1. LaAcBa2O4I2 (space group Pm), Amm2 order with 71% unlike pairs: MS0 (remark: doubtful: it includes the strain energy of another functional's geometry) energy relative to the Amm2 ordering with 53% unlike pairs -13.03 meV/atom